DFT results

We ran PET-OMat-S (machine-learned potential) on trigonal BiSnAu2 (P-3m1, No. 164) and found that its energy relative to the P3m1 ordering is 0.571 meV atom⁻¹.